First-principles data

| Crystal | Symmetry | System | Theory | Result |
|---|---|---|---|---|
| Sc3SnO | P4/mbm | (100) surface, 6.2 Å film | MGGAC | average DOS within approximately ±0.2 eV of the Fermi level 0.782 states/eV per atom |
| Ag₇Al | C2/m, #12 | neutral vacant Ag site (next to 10 Ag and 2 Al), periodic cell with 32 atoms | r2SCAN+D3(BJ) | average DOS within approximately ±0.4 eV of the Fermi level 0.279 states/eV per atom |